BaSrTiSnO6 in F-43m by PBE (remark: doubtful) => hole effective mass (harmonic mean over directions) 1.125 mₑ
AlInN4Sc2 in P2/m, substitutional Sr on the Sc site (Sr_{Sc}) (site 1 of 2), (001) biaxial strain ε_∥ = -0.5% (ordered-cell indexing), 1 of 8 sublattice sites by LDA (remark: doubtful) => total spin moment m_s of the cell 0.342 Bohr magnetons, max. atomic spin moment m_s 0.063 Bohr magnetons
HSi3 in P-3m1, 2D sheet, 1-layer-thick film by rev-vdW-DF2 => electron affinity χ 3.94 eV
Zr2TiC3 in Immm by PBEsol (remark: doubtful: it includes the strain energy of another functional's geometry) => formation energy per atom -0.85 eV atom⁻¹
AlInSb2 in P3m1, neutral In vacancy (V_{In}), 36 atoms per supercell by PBEsol (remark: doubtful) => total spin moment m_s of the cell 0.116 Bohr magnetons, max. atomic spin moment m_s 0.013 Bohr magnetons
S2SeSn2Te in P3m1, substitutional P on the S site (P_{S}) (site 3 of 4), substituted fraction x = 1/12 by optB86b-vdW => mean density of states in a window of roughly ±0.4 eV centred on E_F 0.265 states/eV per atom
B3CIr6LuY in P-6m2 by PBE => formation energy per atom -0.47 eV atom⁻¹
covellite CuS in P63/mmc, (0001) surface, 22.0 Å film by BLYP => γ_surf 0.45 J m⁻²
calcite-type BGaO3, neutral H interstitial defect (H_{i}), 40-site supercell, all Δμ = 0 relative to the elemental phases by LDA (remark: doubtful: it includes the strain energy of another functional's geometry) => formation energy 2.52 eV
zircon LuO4V, (110) face, film thickness 7.5 Å by BLYP => electron affinity χ 4.51 eV
CuRh2Se4 in I4_1/amd, neutral Cu antisite on the Rh site (Cu_{Rh}), 28-site supercell, all Δμ = 0 relative to the elemental phases by PET-OMat-S (machine-learned potential) => formation energy 1.11 eV
Hg3Al2S6 in R3, Sn substituting for Al (site 1 of 2), 1 in 6 by RPBE => total spin moment m_s of the cell 0.999 Bohr magnetons, max. atomic spin moment m_s 0.214 Bohr magnetons